Simulation summary

1. Hf₂SnN MAX phase: DFT-PBEsol compression modulus 163 GPa